Simulation summary

r2SCAN+rVV10 predicts that EtOH adsorbed on bare monoclinic HfO2(-111) (coverage 0.76 per nm², intact) has a q_ads (Bader, net) of 0.00 e and an adsorption-induced vacuum level shift of -0.48 eV.